Simulation summary

| compound | space group | theory | bulk modulus [GPa] |
|---|---|---|---|
| PbGeSi8 | #160 | PET-MAD-S 1.6 (machine-learned potential) | 74 |
| ordered PbS0.5Se0.25Te0.25 | #160 | MACE-MPA-0 (machine-learned potential) | 44 |
| BeAg2SnTe4 | #82 | MACE-MPA-0 (machine-learned potential) | 40 |
| ordered ZnSe0.4Te0.6 | #119 | HSE | 53 |